compound & system & functional & remark & result \\
\hline
tellurium-doped P6₃mc GaN with 1.39% substitution on the nitrogen sublattice (6.1×10²⁰ dopant atoms/cm³) & periodically repeated neutral dopants, lattice constants fixed at the undoped r2SCAN values, no SOC & r2SCAN & not checked against measurements & Fermi level above the conduction band edge (undoped host with as many electrons in jellium) 0.970 eV \\
F-43m InP containing 3.1×10²⁰ cm⁻³ of S_P defects (1.56% of P sites) & ordered doping with neutral centers, lattice parameters constrained to undoped r2SCAN+rVV10 values, excluding spin-orbit coupling & TASK on r²SCAN geometries & not checked against measurements; the sampled k-points may miss some valleys & Fermi level above the conduction band edge (undoped host with as many electrons in jellium) 0.643 eV \\
selenium-doped P6₃mc GaN with 2.08% substitution on the nitrogen sublattice (9.2×10²⁰ dopant atoms/cm³) & periodically repeated neutral dopants, lattice constants fixed at the undoped r2SCAN values, no SOC & HSE06 on r²SCAN geometries & not checked against measurements & Fermi level above the conduction band edge (undoped host with as many electrons in jellium) 1.187 eV \\
H-doped In$_2$O$_3$ (Ia-3, 4.17% of O sites substituted, 1.9×10²¹ cm⁻³) & periodically repeated neutral dopants, lattice constants fixed at the undoped r2SCAN values, no SOC & TASK on r²SCAN geometries & not checked against measurements; the Fermi level is uncertain & Fermi level above the conduction band edge 1.188 eV \\
β-Ga$_2$O$_3$ (C2/m) containing F_O defects at 6.3×10²⁰ cm⁻³ (1.11% of all O sites) & neutral dopant in a periodic supercell, site coordinated by 3 Ga (1 tetrahedral), undoped r2SCAN lattice parameters, C$_s$ site symmetry, without SOC & LAK on r²SCAN geometries & not checked against measurements; another form is close in energy, and other methods may prefer it & Fermi level above the conduction band edge 0.816 eV \\
S-substituted InAs (F-43m, As-site dopant fraction 6.25%, dopant concentration 1.1×10²¹ cm⁻³) & ordered doping with neutral centers, lattice parameters constrained to undoped r2SCAN+rVV10 values, excluding spin-orbit coupling & TASK on r²SCAN geometries & not checked against measurements & Fermi level above the conduction band edge (undoped host with as many electrons in rigid bands) 1.391 eV; density of states at the Fermi level (undoped host with as many electrons in rigid bands) 5.5e+21 per eV per cm³ \\
β-Ga$_2$O$_3$ (C2/m) with substitutional Si_Ga at a concentration of 1.6×10²¹ cm⁻³ (4.17% of Ga sites) & periodic supercell, dopant charge state q = 0, site next to 4 O, undoped r2SCAN cell parameters, site point group m, SOC not included & LAK on r²SCAN geometries & not checked against measurements & Fermi level above the conduction band edge (undoped host with as many electrons in rigid bands) 1.339 eV; density of states at the Fermi level (undoped host with as many electrons in rigid bands) 2.3e+21 per eV per cm³ \\
ZnO (P63mc) with Sb on 2.08% of the Zn sites (8.8×10²⁰ cm⁻³) & periodic array of neutral dopants, at the undoped r2SCAN lattice, site symmetry 3m, no spin-orbit coupling & TASK on r²SCAN geometries & not checked against measurements; another form is close in energy, and other methods may prefer it & Fermi level above the conduction band edge 0.774 eV \\
F-43m SiGe containing 3.7×10²⁰ cm⁻³ of P_Si defects (1.56% of Si sites) & ordered alloy, periodically repeated neutral dopants, lattice constants fixed at the undoped r2SCAN values, no SOC & r2SCAN & not checked against measurements & Fermi level above the conduction band edge (undoped host with as many electrons in jellium) 0.150 eV \\
hydrogen-doped P6₃mc ZnO with 2.08% substitution on the oxygen sublattice (8.8×10²⁰ dopant atoms/cm³) & ordered neutral dopants, r2SCAN lattice parameters of the pristine host, site symmetry 3m, spin-orbit coupling neglected & LAK on r²SCAN geometries & not checked against measurements; another form is close in energy, and other methods may prefer it & Fermi level above the conduction band edge 0.874 eV \\
P-doped 4H-SiC (P6₃mc, 1.0×10²¹ cm⁻³, 2.08% of C sites substituted) & ordered array of neutral impurities on hexagonal (h) sites, 4 nearest-neighbor Si, pure host's r2SCAN lattice, local symmetry 3m, spin-orbit coupling neglected & HSE06 on r²SCAN geometries & not checked against measurements; another form is close in energy, and other methods may prefer it & Fermi level above the conduction band edge 0.311 eV \\
bulk Ge (Fd-3m) containing P_Ge defects at a site fraction of 0.781% (3.4×10²⁰ cm⁻³) & periodic charge-neutral doping, pristine r2SCAN lattice constants, SOC not included, using the L-valley conduction band edge & HSE06 on r²SCAN geometries & not checked against measurements; the sampled k-points may miss some valleys & Fermi level above the conduction band edge (undoped host with as many electrons in jellium) 0.295 eV \\
4H-SiC (P63mc) with P on 2.78% of the Si sites (1.3×10²¹ cm⁻³) & periodic array of neutral dopants, site beside 4 C (quasi-cubic), at the undoped r2SCAN lattice, site symmetry 3m, no spin-orbit coupling & LAK on r²SCAN geometries & not checked against measurements; another form is close in energy, and other methods may prefer it & Fermi level above the conduction band edge (undoped host with as many electrons in jellium) 0.372 eV \\
bulk Si (Fd-3m) containing Bi_Si defects at a site fraction of 0.781% (3.9×10²⁰ cm⁻³) & periodically repeated neutral dopants, lattice constants fixed at the undoped r2SCAN values, no SOC & TASK on r²SCAN geometries & not checked against measurements & Fermi level above the conduction band edge (undoped host with as many electrons in jellium) 0.169 eV \\
Nb-doped InGaZnO$_4$ (R3m, 11.1% of Ga sites substituted, 1.4×10²¹ cm⁻³) & Ga/Zn layer-ordered crystal, periodic neutral dopants on C$_s$ sites, pristine r2SCAN cell, no SOC & HSE06 on r²SCAN geometries & not checked against measurements; another form is close in energy, and other methods may prefer it & Fermi level above the conduction band edge 1.306 eV \\
β-Ga$_2$O$_3$ (C2/m) containing Zr_Ga defects at 9.5×10²⁰ cm⁻³ (2.5% of all Ga sites) & neutral dopants periodically arranged on sites with 6-fold oxygen coordination, undoped lattice constants from r2SCAN, SOC omitted & HSE06 on r²SCAN geometries & not checked against measurements & Fermi level above the conduction band edge 1.041 eV \\